| crystal | space group | theory | ferroelectric switching barrier (upper bound) [meV per atom] | potential-well depth of the polar phase (upper limit) [meV per atom] | total-energy difference E(nonpolar reference) − E(polar) [meV per atom] |
|---|---|---|---|---|---|
| In<sub>3</sub>PO<sub>4</sub> | P6<sub>3</sub> | DFT-r2SCAN | 61.4 | 48.6 | 48.6 |